KNa2SbSeS3 (Cm); r²SCAN; mean distance from the K site to its 18 nearest neighbours 3.853 Å